compound & system & functional & remark & core-level Hf 4f7/2 binding energy (from the vacuum level of the adsorbate-free surface, calibrated to one measured line) [eV] \\
\hline
bare m-HfO$_2$($\bar{1}$11) surface & surface Hf atom (bonded to 6 O, and to N of the adsorbate; 1.4 Å below the adsorbate-free surface's top heavy atom; one of 2 alike) beside intact adsorbed N2H4, coverage 0.76 × 10¹⁴ cm⁻² & PBEsol ΔSCF on r²SCAN+rVV10 geometries & its lab check passed, but had no case like this; its calibration, in a metal, may not carry over; less sure for a transition metal in a compound & 21.31 \\